Computed values

PBEsol predicts that BiAlMg₂O₆ in R3 (+1.6% biaxial strain in the (0001) plane) has a conduction-band effective mass of 0.37 m₀.
WC predicts that CdLa₂O₄ in Cmce has a conduction-band effective mass of 0.44 m₀.
PBEsol gives Sn₂CaRb₂Se₄ in C2/m a conduction-band effective mass of 0.29 m₀.
PBEsol predicts that WCa₂SeO₈ in P2/c (+2.25% uniaxial strain along [100]) has a conduction-band effective mass of 1.04 m₀.